Simulation summary

Bi2InTe3 (P-3m1, No. 164) by r2SCAN+rVV10 => magnetic moment 0.00 Bohr magnetons per atom
Si2PNCl2 (P3) by r2SCAN => magnetic moment 0.00 Bohr magnetons per atom
La4YON4 (C2/m, No. 12) by PBEsol => magnetic moment 0.00 Bohr magnetons per atom
Cs2PbW3O12 (P-3c1, No. 165) by r2SCAN => magnetic moment 0.00 Bohr magnetons per atom
Mg2TeSe (P-4m2, No. 115) by r2SCAN+rVV10 => magnetic moment 0.00 Bohr magnetons per atom
W8Fe2Al (I4/mmm) by r2SCAN => magnetic moment 0.00 Bohr magnetons per atom
BaAc2O4 (Cmcm, No. 63) by r2SCAN => magnetic moment 0.00 Bohr magnetons per atom
Sr2CrGeO6 (Fm-3m, No. 225) by r2SCAN+U => magnetic moment 0.00 Bohr magnetons per atom